Simulation summary

We ran DFT-r2SCAN on a (001)-oriented tetragonal Ir1 Li4 O5 surface [I4/m, #87] (7.8 Å film) and found that its mean distance to the nearest neighbour is 1.927 Å, its distance between the film's outermost nuclei is 6.106 Å and its shortest distance between two atoms is 1.835 Å. When an O-for-N substitution (O_N) (next to 5 Ti and 1 Zr) in orthorhombic N4 Ti3 Zr1 [Cmmm, #65] (6.25% O) is calculated with DFT-r2SCAN, the lattice constant a is 6.139 Å, the lattice constant b is 8.670 Å, the lattice constant c is 3.076 Å, the mean distance from the doped site to its 6 nearest neighbours is 2.264 Å and the change in volume per atom is 0.267 %. We ran DFT-r2SCAN on a (110)-oriented orthorhombic Ag1 Zn4 surface [Immm, #71] (9.2 Å film) (remark: doubtful: the cells may differ in a second way, such as a distortion that only some of them made, so their differences needn't come from the stated change) and found that its surface energy is 0.54 J/m². When a neutral Rh vacancy in LaRh4Ge2 [P42/mnm] (28-atom cell) is calculated with r2SCAN+SOC, the density of states within about 0.4 eV of the Fermi level is 0.680 states/eV per atom. We ran r2SCAN-L on monoclinic Ni3 Pt2 Si2 [C2/m, #12] and found that its volume is 12.6 Å³ per atom. We ran PET-OMAD-S (machine-learned potential) on a neutral Al monovacancy (V_Al) (next to 6 Al and 6 Nb) in hexagonal Al1 N1 Nb1 Ti1 [P-6m2, #187] (32-atom cell, from the pure elements) and found that its formation energy is 2.75 eV. We ran TM on a Mn-for-Ge substitution (Mn_Ge) in orthorhombic magnesium germanium nitride (1 in 8) and found that its net spin moment of the cell is 2.999 μB and its largest spin moment on one atom is 2.593 μB. We ran optB88-vdW on tetragonal Ag7 Ba2 Mg1 [P-4m2, #115] and found that its density of states within about 0.4 eV of the Fermi level is 0.400 states/eV per atom. When the (010) surface of MgAg5Ga6 [C2/m] (8.8 Å film) is calculated with DFT-PBEsol, the work function is 4.34 eV. When a (001)-oriented orthorhombic Ni1 Si2 Zr1 surface [Cmcm, #63] (7.6 Å film) is calculated with HISS, the density of states within about 0.2 eV of the Fermi level is 0.271 states/eV per atom. We ran HSEsol on monoclinic Nb1 S2 Se2 Ti1 [C2/m, #12] and found that its density of states within about 0.4 eV of the Fermi level is 0.364 states/eV per atom. We ran DFT-r2SCAN on Cu substituting for Au in Nb3Au2 [I4/mmm] (1 in 10) and found that its lattice constant a is 3.389 Å, its lattice constant c is 15.23 Å, its mean distance from the doped site to its 14 nearest neighbours is 2.990 Å and its change in volume per atom is -1.124 %. We ran r2SCAN+rVV10 on a Sc-for-Ti substitution (Sc_Ti) in trigonal S6 Sn1 Ti1 Zr1 [P3m1, #156] (1 in 4) (remark: doubtful) and found that its net spin moment of the cell is 0.958 μB. We ran DFT (LDA) on tetragonal Al1 Ga1 In2 N4 [I-4, #82] and found that its computed band gap is 1.12 eV. When a two-dimensional structure of monoclinic S8 Se2 Ta2 W3 [Cm, #8] (1 layer) is calculated with rVV10, the electron affinity is 5.58 eV. When an As-for-Te substitution (As_Te) in hexagonal S2 Te1 Zn3 [P6_3mc, #186] (1 in 6) is calculated with DFT-r2SCAN, the lattice constant a is 3.943 Å, the lattice constant c is 19.61 Å, the mean distance from the doped site to its 4 nearest neighbours is 2.375 Å and the change in volume per atom is -1.828 %. When a (001)-oriented monoclinic Na1 Rb1 S2 Zn1 surface [C2/c, #15] (10.6 Å film) is calculated with DFT-HSE06, the computed band gap is 3.15 eV. When a neutral B interstitial in Sr2MnFeO6 [P4/mmm] (40-atom cell) is calculated with PBEsol+DMFT, the largest lasting moment of a d shell in the paramagnet is 4.247 μB and the largest instantaneous moment of a d shell is 4.336 μB. We ran TASK on trigonal F6 Li2 Te1 [P312, #149] and found that its hole mass (harmonic mean over directions) is 2.527 m_e. When a neutral Hf monovacancy (V_Hf) (11-fold site) in trigonal Hf6 Ni1 Se2 [P31m, #157] (27-atom cell) is calculated with HSEsol, the density of states within about 0.4 eV of the Fermi level is 0.475 states/eV per atom. When neutral antisite Au on the Ag sublattice (Au_Ag) (site 1 of 2) in hexagonal Ag6 Au1 Pd1 [P-6m2, #187] (24-atom cell, from the pure elements) is calculated with MACE-MPA-0 (machine-learned potential), the formation energy is -0.10 eV. We ran DFT-r2SCAN on a Ni-for-Au substitution (Ni_Au) (site 3 of 4) in tetragonal Au9 Cu1 In2 [P4/mmm, #123] (1 in 18) and found that its density of states within about 0.4 eV of the Fermi level is 0.330 states/eV per atom. We ran DFT-r2SCAN on monoclinic S2 Se1 Te1 Zn4 [Cm, #8] and found that its transverse speed of sound in a polycrystal is 2.492 km/s and its elastic Debye temperature is 294.4 K. We ran DFT-HSE06 on a (11-20)-oriented trigonal Br6 Cs1 Mn1 Sc1 surface [P312, #149] (3.4 Å film) and found that its computed band gap is 4.04 eV. We ran DFT-r2SCAN on tetragonal Ca1 Cu2 Sb2 Sr3 [P-4m2, #115] and found that its transverse speed of sound in a polycrystal is 2.201 km/s and its elastic Debye temperature is 236.8 K. We ran DFT-r2SCAN on a (001)-oriented orthorhombic Al6 Nb1 Ti5 surface [Immm, #71] (17.8 Å film) and found that its surface energy is 1.76 J/m². When Fe substituting for Ru (site 5 of 7) in Ru7Co5 [P3m1] (4.76% Fe) is calculated with DFT-r2SCAN (remark: not the ground state), the density of states within about 0.4 eV of the Fermi level is 0.963 states/eV per atom, the spin polarisation near the Fermi level is -15.82 %, the net spin moment of the cell is 28.43 μB and the largest spin moment on one atom is 2.830 μB. When trigonal Hf1 Mg2 Pt3 [P-3m1, #164] is calculated with DFT-HSE06 (remark: doubtful: it includes the strain energy of another functional's geometry), the formation energy is -1.05 eV per atom. We ran PET-OMAD-S (machine-learned potential) on monoclinic Ag3 Cu1 Pd6 Sb2 [Cm, #8] and found that its shear modulus (Hill average) is 42.11 GPa, its Young's modulus (Hill average) is 115.1 GPa, its highest zone-centre vibration of the computed cell is 201.5 cm⁻¹, its energy of mixing from Pd3Ag2Sb and Pd3Cu2Sb in the Cmmm structure is 11.09 meV/atom, its Poisson's ratio (Hill average) is 0.367 and its longitudinal speed of sound in a polycrystal is 4.240 km/s. We ran DFT-HSE06 on a (110)-oriented cubic Co1 Ru1 Sc2 surface [Fm-3m, #225] (8.8 Å film) and found that its work function is 3.88 eV. When a neutral Ru-on-Al antisite (site 1 of 6) in WRuCu2Al6 [Amm2] (30-atom cell, from the pure elements) is calculated with PET-MAD-S 1.6 (machine-learned potential), the formation energy is 1.05 eV. We ran DFT-r2SCAN on orthorhombic Au2 In1 Sn1 [Pmmn, #59] and found that its formation energy is -0.22 eV per atom.